Computed values

| Compound | Case | Method | Remark | Quartet–doublet electronic energy gap (E_Q − E_D) [eV] |
|---|---|---|---|---|
| gaseous RhCl4 | name: rhodium tetrachloride | B2GP-PLYP-D3(BJ)//ωB97X-D3(BJ) | - | 0.29 |
| gaseous IrF(NH2) | name: amidofluoroiridium | PBE0-D3(BJ)//ωB97X-D3(BJ) | a ground state's spin is unsure | 0.12 |
| gaseous Os(OH)2⁺ | doublet, cation of: dihydroxoosmium | r²SCAN-D4//ωB97X-D3(BJ) | a ground state's spin is unsure | 0.05 |
| gaseous Mo(CO)(PMe3)⁻ | doublet, anion of: carbonyl(trimethylphosphine)molybdenum | r²SCAN-D4//ωB97X-D3(BJ) | a ground state's spin is unsure | 0.02 |